Calculations on tetragonal ZrPd7As2 (I4/mmm, #139) with r2SCAN meta-GGA yield a net spin moment of 0.00 μB per atom.
Calculations on orthorhombic RbCuZrTe3 (Cmcm, #63) with r²SCAN+rVV10 yield a ρ of 5.68 g/cm3, a signed distance to the hull of all other phases (positive above) of -33 meV atom⁻¹ and a crystal binding energy relative to isolated atoms of 4.01 eV per atom.
With r²SCAN+rVV10, we obtain for the tetragonal Y5CuTe4(110) surface (I4/m, #87) a surface energy σ of 0.74 J/m^2.
Calculations on tetragonal ordered ZnSn0.5Si0.5P2 (I-4, #82) with HSE06 with spin-orbit coupling where it matters, averaged at 300 K, over all directions yield an average hole effective mass (HSE06) of 0.56 m_e.
With r2SCAN meta-GGA, we obtain for triclinic Y35ScMo6O72 (P1, #1) a ρ of 5.30 g/cm3, a signed distance to the hull of all other phases (positive above) of 3 meV atom⁻¹ and a crystal binding energy relative to isolated atoms of 6.95 eV per atom.
Calculations on cubic LaY15Au16 (Fm-3m, #225) with r2SCAN meta-GGA yield a heat of formation of -0.91 eV per atom.
With r2SCAN meta-GGA, we obtain for the (100) surface of GeIrO4 (Cmmm) a r2SCAN molecular adsorption energy of H2 of -0.13 eV.
Calculations on tetragonal Fe47NiGe16 (I4/mmm, #139) with r2SCAN meta-GGA yield a net spin moment of 1.92 μB per atom.
Calculations on the orthorhombic K2Au3(112) surface (Immm, #71) with r2SCAN meta-GGA yield a vacuum work function of 2.72 eV.
With r²SCAN+rVV10, we obtain for the monoclinic LaBiO4(11-2) surface (P21/c, #14) a VBM depth below vacuum of 6.76 eV.
With G0W0 from r²SCAN, we obtain for tetragonal AgZn2AlTe4 (I-42m, #121) (against: ZnTe) a calculated E_g (G0W0) of 2.31 eV.
With r2SCAN meta-GGA, we obtain for Tl3Cu3Ta2S8 (C2) a heat of formation of -0.79 eV per atom.
Calculations on the (010) surface of SrY2Si3O10 (P-1) with band alignment in G0W0 (on r²SCAN's bands) yield an EA (G0W0, most stable surface) of 0.26 eV.
With r2SCAN meta-GGA, we obtain for Ba2Rh12Sb7 (P-6) a ρ of 9.82 g/cm3, a signed distance to the hull of all other phases (positive above) of 27 meV atom⁻¹, a crystal binding energy relative to isolated atoms of 4.69 eV per atom and a D(E_F) of 0.72 per eV per atom.
Calculations on the half-Heusler MgCuBi(100) surface with DFT (PBEsol) yield a vacuum work function of 4.09 eV.
Calculations on the (100) surface of Ca3Ag3In8 (Immm) with r2SCAN meta-GGA yield a vacuum work function of 3.92 eV.
With a search for surface states (r²SCAN), we obtain for monoclinic Ag3ZnF6 (P21/c, #14) (face: (0 1 0)) (remark: may differ on a face or cut of like energy) a calculated surface bandgap E_g of 0.24 eV.
Calculations on tetragonal AgIn3Sb2Te2 (P-4m2, #115) with HSE06 hybrid DFT yield a volume per atom of 34.7 A^3/atom.
With r2SCAN meta-GGA, we obtain for triclinic Y3W(PO4)4 (P1, #1) a ρ of 5.04 g/cm3, a signed distance to the hull of all other phases (positive above) of 152 meV atom⁻¹ and a crystal binding energy relative to isolated atoms of 6.16 eV per atom.
With HSE06 with spin-orbit coupling, we obtain for tetragonal ordered Mg0.25Hg0.5Cd0.25S (I-42m, #121) an offset of the lowest direct bandgap above the fundamental bandgap (HSE06 hybrid functional with spin–orbit interaction) of 0.00 eV and a SOC-induced band gap narrowing (HSE06) of 0.01 eV.
With r2SCAN meta-GGA, we obtain for the tetragonal Au3Sn(111) surface (I4/mmm, #139) (remark: perhaps lowered by a distortion) a surface energy σ of 0.44 J/m^2.
With r2SCAN meta-GGA, we obtain for tetragonal CaB2C2 (I4/mcm, #140) a net spin moment of 0.00 μB per atom.
Calculations on Ca2AlVO5 (Ima2) with r2SCAN meta-GGA yield a volume per atom of 11.9 A^3/atom.
Calculations on CaGeF6 (Fm-3m) with r2SCAN meta-GGA yield a ρ of 2.85 g/cm3, a signed distance to the hull of all other phases (positive above) of 7 meV atom⁻¹ and a crystal binding energy relative to isolated atoms of 4.70 eV per atom.